- gas-phase MoF5(OH) fragmenting into MoF4(OH) and atomic fluorine: B2GP-PLYP-D3(BJ)//ωB97X-D3(BJ) (remark: not checked against measurements) bond dissociation energy at 0 K 3.55 eV
- Sn–O bond cleavage in Sn(OH)3-OSn(OH)3 (a cluster model of SnO2) by HF2⁻ in aqueous solution, 3 additional explicit water molecules, 1 M etchant, pathway in which the metal first binds the incoming group: ωB97M-V/SMD//B3LYP-D4 (remark: this method missed its lab check; the metal has fewer neighbors than in many solids, so may react far more easily than its film; the metal may hold too few waters; ωB97M-V's barriers on metals are below measured ones; forms with a further bridge, which can be much lower, were left out) gas-phase electronic contribution to the activation free energy at 25 °C 74.4 kJ mol⁻¹, implicit solvation contribution to the free energy barrier at 25 °C -23.3 kJ mol⁻¹, ZPE contribution to ΔG‡ at 25 °C -5.2 kJ mol⁻¹, thermal enthalpy contribution to the Gibbs free energy of activation at 25 °C 1.2 kJ mol⁻¹, contribution of the entropy of activation to ΔG‡ at 25 °C (−TΔS‡) -3.2 kJ mol⁻¹
- oxygen interstitial (O_i) in amorphous In-Ga oxide with In:Ga = 1:5, at a site where it relaxes in charge state 0 to a peroxide ion, with O–Ga bonds of 1.91 and 2.04 Å on one O and 2.08 and 2.21 Å on the other: HISS (remark: a learned potential made the glass; not checked against measurements, and a related check on crystals missed; one site in one model; includes a lasting rearrangement of the glass) (0/−2) CTL below the CBM 1.63 eV, (0/−2) CTL above the VBM 2.63 eV
- amorphous InGaZnO_x (In/Ga/Zn molar ratio 4/1/1), Ga atom (with a share of the trapped electrons; neighbours O at 1.81, 1.87 and 1.93 Å; nearest metal In at 2.90 Å; 1.49 Å from the defect) at an O vacancy (charge 0; the missing O was bonded to 3 In and 1 Ga; nearest metals Ga at 1.5 Å, In at 1.8 Å, In at 2.3 Å, In at 2.8 Å and In at 3.8 Å): HSE06 ΔSCF on r²SCAN geometries (remark: not checked against measurements; a learned potential made the glass) Ga 2p core-level binding energy shift relative to the Ga average in the defect-free film -0.22 eV